Simulation summary

When Ni₆In₂SnSb in P6̄m2, hexagonal is calculated with PET-OMat-S (machine-learned potential), the lowest optical phonon frequency at Γ (imaginary shown as negative) is 62.21 cm⁻¹.